Calculated properties

Calculations on tetragonal intermetallic Fe4IrAl5(110) surface [P4/mmm] (4.1 Å film) with PBEsol yield a N(E) within ~0.2 eV of E_F of 0.810 states/eV per atom and a maximum local spin moment of 2.177 Bohr magnetons.
With r2SCAN, we obtain for an atomically thin sheet of monoclinic scandium orthotantalate [P2/m] (3 layers) an ionization energy of 8.34 eV.
With r2SCAN, we obtain for a nitrogen substitutional on oxygen (site 1 of 3) in orthorhombic silicon dioxide [Pnnm] (3.12% N) a total spin moment per cell of 1 Bohr magnetons and a maximum local spin moment of 0.610 Bohr magnetons.
With PBEsol, we obtain for tetragonal tantalum diarsenide [I4/mmm] a formation energy of -0.32 eV/atom.
Calculations on V2AlC MAX phase [P63/mmc] with HISS yield a N(E) within ~0.4 eV of E_F of 0.422 states/eV per atom.
With LDA, we obtain for a neutral missing gallium atom (next to 3 P and 1 Sb) in triclinic Ga2In4P3Sb3 [P1] (36-atom cell, from the pure elements) (remark: doubtful: it includes the strain energy of another functional's geometry) an E_form of 2.15 eV.
With AM05, we obtain for a molybdenum substitutional on vanadium (site 3 of 3) in trigonal hafnium vanadium aluminum carbide (HfV3Al2C2) [P3m1] (1 in 12) (remark: doubtful: it includes the strain energy of another functional's geometry) a substitution energy of 0.40 eV.
With vdW-DF3-opt1, we obtain for a barium substitutional on lanthanum in orthorhombic intermetallic La2Pd4ZnAl3 [C222] (1 in 8) a N(E) within ~0.4 eV of E_F of 0.675 states/eV per atom.
With OFR2, we obtain for a zinc substitutional on niobium in L12 Ru3Nb (1 in 8) (remark: doubtful: it includes the strain energy of another functional's geometry) a substitution energy of 1.85 eV.
Calculations on Y6Co3Pd2AuC3 [C2/m] with PET-OMat-S (machine-learned potential) yield an atomic volume of 17.9 Å³ per atom.
With LDA, we obtain for a film, in (110) orientation, of intermetallic Sc2ZrZn (about 9 Å thick (on the ordered crystal's own axes)) a N(E) within ~0.2 eV of E_F of 1.086 states/eV per atom.
With r²SCAN+D3(BJ), we obtain for the (100) surface of Na2LiPSe4 [I-4] (14.2 Å film) a theoretical band gap of 1.94 eV.